We ran HSE12s on Ag2 In2 Mg1 Sr1 [No. 164] (ε_biax = +1% in the (0001) plane, all other strains zero) (remark: doubtful) and found that its E(ε) − E(0) is 2.209 meV per atom.

When La3Cu [Pnma] is calculated with PET-OMat-S (machine-learned potential), the modulus of rigidity (Hill average) is 10.45 GPa, the E_Hill is 27.99 GPa, the relative total energy (Cmcm phase taken as zero) is 13.29 meV per atom, the Poisson's ratio (Hill) is 0.339, the longitudinal acoustic velocity (polycrystalline average) is 2.591 km/s and the transverse acoustic velocity v_T in polycrystalline form is 1.278 km/s.

When Cd1 Ge4 Se5 [No. 139] is calculated with PET-OMat-S (machine-learned potential), the ΔE_f is -0.3 eV per atom.

When Mn1 O6 Se1 Sr1 [No. 149] is calculated with PBEsol+SOC, the largest local spin magnetic moment μ_spin is 2.612 μB and the largest orbital moment magnitude on any atom is 0.020 μB.

We ran WC on In1 Mn1 Pt6 [No. 123] (sheared by +1.8% between the [110] and [001] axes) and found that its theoretical band-gap energy is 0.0 eV.

We ran r²SCAN on Pb2ZrO4 [I4/mmm] (at 12 GPa) and found that its theoretical band-gap energy is 2.2 eV.

When Ag3 Pd12 Sn1 [No. 123] is calculated with r²SCAN, the V/N is 16 Å3/atom.

We ran r2SCAN+rVV10 on cinnabar-type mercury(II) selenide (sheared by +1.2% between the [11-20] and [1-100] axes) and found that its harmonic mean of the directional hole effective masses is 1.120 mₑ, its median optical transition energy is 3.695 eV, its E(ε) − E(0) is 0.179 meV per atom and its shear component of the stress tensor is 0.182 GPa. Experimentally, unstrained HgSe (zinc blende, F-43m) has a hole mass of 0.78 m_e.